## Te3SeO8 in P-1, (100) facet, O-terminated, with O and Te beneath
r²SCAN+rVV10 results
outer atoms move out from slab middle (O): -0.03 Å

## In2CuAsSe2 in I-4m2, (101) facet, Se-terminated, with In beneath and, on the other side, In-terminated, with As beneath
r²SCAN+rVV10 results
mean surface energy: 0.67 J/m²
mean tensile surface stress averaged over directions: 0.4 N/m